CsRbBeBr4 (space group P2_1/m) | hybrid DFT (HSE06) | calculated direct band gap: 5.87 eV | calculated fundamental gap including spin–orbit effects: 5.80 eV
Mg5CuAg2 (space group Pbam) | DFT (r2SCAN) | bare intraband plasma frequency ħω_p: 6.76 eV | smallest principal Drude plasma energy ħω_p: 6.24 eV | lowest plasmon energy: 9.67 eV | −ε′/ε″ (633 nm): 1.7 | solar energy absorption of an opaque layer: 18 % | VLT (10 nm film): 25 %